Computed values

- BiSbSTe<sub>2</sub> [R3m], ultrathin sheet, 3 ML: HSE06@PBE (remark: doubtful) ionization potential 4.8 eV